Task: estimate the DFT (LDA) result for tetragonal Cd2 Se1 Te2 Zn1 (No. 119) (cell parameters taken from Hg2ZnSeTe2).
Answer: lowest optical phonon at the zone centre (negative if imaginary) 41.08 cm⁻¹

Q: What does DFT-HSE06 give for tetragonal Ga1 In1 Na2 Se4 (No. 82) (pressurized to 0.5 GPa)?
A: The lattice constant a is 6.647 Å, the lattice constant c is 10.24 Å, the density is 4.011 g/cm³, the mean distance to the nearest neighbour is 2.548 Å, the shortest distance from Ga to its first shell of neighbours is 2.408 Å and the longest distance from Ga to its first shell of neighbours is 2.408 Å.